Computed values

Crystal; System; Method; V/N_cation at the transition state [Å³]; (c/a)_TS; Calculated energy gap (at the transition state) [eV]
wurtzite AlN co-doped with Ga (8.33% of cation sites) and Y (8.33% of cation sites); zero stress, single Al40Ga4Y4N48 SQS, lowest-energy unconstrained switching path found, 48 f.u. reversed; r2SCAN+rVV10; 22.39; 1.614; 3.63